PBEsol on HSE06 geometries run on β-Ga2O3 (C2/m), Ca on Ga's site, charge 0, spin 1/2, on the Ga site with 6 O at a mean 2.00 Å, about C1 symmetry, nucleus: Ga with 6 O at 1.93 to 2.08 Å, 3.51 Å from the atom with the most spin finished: ⁶⁹Ga quadrupole coupling constant = 8.08 MHz, integrated spin magnetization in the atom's Voronoi volume = -0.001 electrons
PBEsol on HSE06 geometries run on GaN, Ca–Ca complex (Ca_Ga–Ca_Ga), charge -1, spin 1/2, about Cs symmetry, nucleus: Ga with 4 N at 1.93 to 1.95 Å, 4.66 Å from the atom with the most spin, mean of 2 alike finished: ⁶⁹Ga quadrupole coupling constant = -3.14 MHz, integrated spin magnetization in the atom's Voronoi volume = 0.003 electrons